First-principles data

compound & case & functional & remark & isotropic ¹²⁵Te hyperfine coupling a [MHz] & axial ¹²⁵Te hyperfine coupling b (A∥ = a + 2b) [MHz] \\
\hline
zinc-blende GaP & V_Ga-Te_P associate, charge +1, spin 3/2, about C3v symmetry, nucleus: Te with 3 Ga at 2.68 Å, part of the defect, 3.52 Å from the atom with the most spin & r2SCAN on HSE06 geometries & the ground state is unsure; the isotropic part lacks core polarization; in a test radical the isotropic part was over 25% off the all-electron value & -634 & -50.1 \\